{"compound": "gallium zinc oxide (amorphous, 5 Ga per 1 Zn)", "system": "Ga atom (bonded to 4 O; 3.37 Å from the defect) at an O vacancy (charge +2; the missing O was bonded to 3 Ga; nearest metals Ga at 1.9 Å, Ga at 2.6 Å, Ga at 2.8 Å, Ga at 3.0 Å and Ga at 3.0 Å)", "method": "LAK on r²SCAN geometries", "remark": "such values missed their lab check; a learned potential made the glass; includes a lasting rearrangement of the glass", "quadrupole interaction constant C_Q of the ⁷¹Ga nucleus [MHz]": -14.2}